DFT results

| crystal | space group | case | method | result |
|---|---|---|---|---|
| LaHfSbO6 | P312 | - | GGA-PBEsol | atomic volume 14.2 Å³ per atom |
| Co7Ag | Fm-3m | - | GGA-PBEsol | E_form 0.24 eV/atom |
| tetragonal Ni12MgSi3 | P4/mmm, #123 | - | r²SCAN | density ρ 7.874 g/cc; mean nearest-neighbor separation 2.430 Å; unit cell dimension a 3.500 Å; lattice parameter c 13.99 Å; average Mg-site bond length (12 nearest neighbors) 2.539 Å |
| trigonal Ni2PdSn2 | P3m1, #156 | biaxial ε_∥ = +0.5%, (0001) plane | DFT-LDA | calculated electronic band gap 0.00 eV |